one Ne atom on suspended 1H-MoS2 monolayer with a closest-spaced top–bottom pair of S vacancies
functional: HSE06-D3(BJ) on r²SCAN+rVV10 geometries
remark: r2SCAN+rVV10 missed its lab check on the few such cases measured; bonds of the sheet break open; assumes that the spin changes freely; partly strain, at r2SCAN+rVV10's lattice constant
ΔE‡ for passage through the sheet from the physisorption well: 5.55 eV

non-crystalline In-Zn oxide of metal composition In:Zn = 1:1, Zn atom (bonded to 4 O; 3.29 Å from the defect) (the lower in shift of 2 such) at an O vacancy with one H 2.0 Å away (charge -1; as H on metal; the missing O was bonded to 1 In and 3 Zn; the metals nearest to the vacant site are In at 1.6 Å, Zn at 1.9 Å, Zn at 2.1 Å, Zn at 2.6 Å and Zn at 3.3 Å)
functional: r2SCAN
remark: not checked against measurements; a learned potential made the glass; it may ionize in a larger cell; metals trap two of the electrons, and in HSE06 such forms are almost never as stable as charge +1; without the cell's charged background, about 0.2 eV higher per unit of positive charge; with the core hole its sign may differ
initial-state Zn 1s core-level binding energy shift relative to the Zn average in the defect-free film: -0.01 eV
Zn 1s binding energy shift in the initial-state approximation, relative to the same atom without the defect: -0.01 eV

hexagonal Ta5N6 (P6_3/mcm, hexagonal), interstitial Nb (Nb_i) diffusion
functional: r2SCAN
remark: not checked against measurements; the ideal crystal is unstable in this method; may be a little too low, as the path may rely on the cell's periodic images
Em in the (001) plane: 4.09 eV
upper bound on the 3D migration barrier: 6.58 eV
highest saddle-point energy along the Nb diffusion path relative to bulk Nb: 5.51 eV

amorphous 1:4:1 indium-gallium-zinc oxide, Ga atom (bonded to 4 O; 3.29 Å from the defect) at an O vacancy (charge 0; the missing O was bonded to 3 Ga; nearest metals Ga at 1.5 Å, Ga at 1.7 Å, Ga at 2.5 Å, Ga at 3.3 Å and Ga at 3.5 Å)
functional: r2SCAN
remark: not checked against measurements; a learned potential made the glass; with the core hole its sign may differ
initial-state Ga 1s core-level binding energy shift relative to the Ga average in the defect-free film: -0.06 eV
Ga 1s binding energy shift in the initial-state approximation, relative to the same atom without the defect: 0.06 eV

non-crystalline In-Ga oxide of metal composition In:Ga = 2:1, In atom (with a share of the trapped electrons; neighbours O at 2.16, 2.19, 2.20 and 2.30 Å; nearest metal In at 2.77 Å; 4.82 Å from the defect) at interstitial H (charge -1; as a hydroxyl; nearest metals In at 2.4 Å, In at 2.5 Å, In at 2.5 Å, In at 2.6 Å and Ga at 3.0 Å)
functional: HSE06 on r²SCAN geometries
remark: such values missed their lab check, which had only other elements; a learned potential made the glass; metals trap two of the electrons, and in HSE06 such forms are almost never as stable as charge +1; includes a lasting rearrangement of the glass
nuclear quadrupole interaction constant C_Q(¹¹⁵In): 128 MHz
EFG tensor asymmetry: 0.21

hydroxylated α-Al2O3(1-102), with 4.1 terminal OH and 4.1 bridging OH per nm², after adsorbing 3.3 HCl per nm², removal of one surface atom as H2O(g), 1.22 nm² surface cell
functional: RPBE//r²SCAN+rVV10
remark: not checked against measurements; an upper bound; the starting surface has a lower form
minimum removal energy over the sites sampled, any ligands coming from the surface: 0.84 eV

the reaction Cu(iPr-amd)* → Cu(CH3CH(CH2)NC(CH3)NCH(CH3)CH3)* + H* on Al-terminated θ-CuAl2(001) precovered with 2.7 CH3CH(CH2)CH3 per nm², 1.83 nm² cell, iPr-amd: N,N'-diisopropylacetamidinate
functional: r²SCAN+rVV10//rev-vdW-DF2
remark: the same calculation in rev-vdW-DF2 missed its lab check on clean surfaces' barriers; the surface itself rearranges; counts from the reactant's rearranged layer; the search may have missed a lower arrangement of the layer
transition-state energy referenced to the vapor-phase reactant: -3.07 eV
transition-state destabilization relative to the clean surface, both energies referenced to the gas (positive = less stable): 0.14 eV

bare (0001) β-Si3N4, surface Si atom (bonded to 3 N and H; 0.3 Å below the adsorbate-free surface's top heavy atom) beside intact adsorbed GeH4, θ = 0.67 nm⁻²
functional: r²SCAN+rVV10
remark: the surface is metastable, as it has a lower form; at best metastable, as a reacted form is lower
shortest Si–N bond length: 1.61 Å
Si-N bond length (max): 1.78 Å
silicon–hydrogen bond length: 1.64 Å

(CH3)3CNH2* on PhEt-covered Mo(110) (1.7 PhEt nm⁻²), 1.75 nm² cell, PhEt: ethylbenzene
functional: r²SCAN+rVV10//rev-vdW-DF2
remark: the same calculation in rev-vdW-DF2 missed its lab check on clean surfaces; the search may have missed a lower arrangement of the layer
E_ads (negative if bound): -1.19 eV

gas-phase proton-transfer reaction W(CH3)6 + HBr → W(CH3)5Br + CH4
functional: transition-state theory with Eckart tunneling on r²SCAN-D4//ωB97X-D3(BJ)
remark: the same calculation in ωB97M-V missed its lab check on rates
log10 of the high-pressure-limit rate constant (cm³ molecule⁻¹ s⁻¹) at 100 °C: -18.6
log10 of the high-pressure-limit rate constant (cm³ molecule⁻¹ s⁻¹) at 200 °C: -17.6
log10 of the high-pressure-limit rate constant (cm³ molecule⁻¹ s⁻¹) at 300 °C: -17.0
log10 of the high-pressure-limit rate constant (cm³ molecule⁻¹ s⁻¹) at 400 °C: -16.5

rutile SnO2 (P42/mnm), As on O's site, charge +5, As relaxed off the site, like an interstitial beside a vacancy, no free-carrier scattering, 1e20 defects/cm³
functional: r²SCAN + T-matrix and Boltzmann transport
remark: this method missed its lab check on dopants that give free carriers; its structure depends on the supercell's size
average defect scattering rate of 1.5 THz phonons from mass contrast alone: 0.22 ns⁻¹
average defect scattering rate of 2 THz phonons from mass contrast alone: 0.83 ns⁻¹
average defect scattering rate of 3 THz phonons from mass contrast alone: 19 ns⁻¹
average defect scattering rate of 4 THz phonons from mass contrast alone: 15 ns⁻¹
average defect scattering rate of 6 THz phonons from mass contrast alone: 24 ns⁻¹
average defect scattering rate of 8 THz phonons from mass contrast alone: 27 ns⁻¹

α-cristobalite SiO2(101) with 4.9 single silanols per nm², band of the bend of OH bonded to Si (mixed with the motion of the slab's own bonds; the 3rd highest in wavenumber of 3 such; one mode per cell) at the reacting site after the step Ge-O-H* + HfCl4 → Ge-O-HfCl3* + HCl (earlier: GeCl4 binds at O-H and loses Cl as HCl, then H2O replaces the grafted group's Cl with OH, releasing HCl (three times)), 1.6 nm² cell
functional: rev-vdW-DF2
remark: such values missed their lab check in r2SCAN+rVV10; the product may have lower forms; less sure, as it couples to atoms that were held
harm. freq.: 845 cm⁻¹

Cl-covered In0.5Ga0.5As(110) at a coverage of 8.2 Cl atoms/nm², starting from the clean surface, 1.46 nm² surface cell
functional: r²SCAN+rVV10
remark: a rebuilt layer, which a real surface needn't reach; the alloy is an ordered stand-in
average Bader charge before modification on lifted surface In bonded to 3 added Cl: 0.74 e
average Bader atomic charge after the modification, for lifted surface In bonded to 3 of the added Cl: 1.34 e
average pre-modification In–As bond distance over the unbroken backbonds of lifted surface In coordinated to 3 added Cl: 2.603 Å
average length of the intact In–As back bonds after surface modification (lifted surface In bonded to 3 added Cl): 2.575 Å

interstitial O near the interface of amorphous HfO2 on amorphous InGaZnO4, 3.9 Å into the amorphous HfO2 from interface 1, bonded to 3 Hf + 1 O at charge +2, bonded to 3 Hf at charge -2
functional: HSE06
remark: one site in one model; a metastable level; the glass itself may hold the carrier; includes a wider rearrangement of the stack; the defect moves or rebonds away from this site; not converged with the cell's size; this method missed its lab check
defect level (-1/-2) above EV of a-InGaZnO4: 0.96 eV
thermodynamic transition level (-1/-2), energy below the conduction band minimum of amorphous InGaZnO4: 1.66 eV
defect level (-1/-2) above EV of a-HfO2: 0.59 eV
thermodynamic transition level (-1/-2), energy below the conduction band minimum of amorphous HfO2: 4.96 eV

low-density non-crystalline InGaZnO4 (mass density 5.53 g/cm³), Ga atom (bonded to 4 O; 3.36 Å from the defect) at an O vacancy (charge 0; the missing O was bonded to 2 In and 2 Ga; nearest metals Ga at 1.8 Å, In at 1.9 Å, Ga at 2.4 Å, In at 2.6 Å and Ga at 3.4 Å)
functional: HSE06 on r²SCAN geometries
remark: such values missed their lab check; a learned potential made the glass
NQCC C_Q for Ga-71: -20.0 MHz

bulk SrF2 (Fm-3m), etch reaction SrF2(s) + 2 Hdmae(g) → Sr(dmae)2(g) + 2 HF(g) (dmae = 2-dimethylaminoethoxide)
functional: RPBE//r²SCAN+rVV10
remark: only r2SCAN+rVV10 has a lab check's verdict
overall reaction energy per removed atom: 4.43 eV